First-principles data

compound  space group  case  functional  mean atomic volume [Å^3/atom]
tetragonal Hf$_{4}$RhZn  P4/mmm  +3% biaxial strain parallel to (001)  PBEsol  19.1
tetragonal YSbOS$_{2}$  P4/nmm  -  rVV10  21.1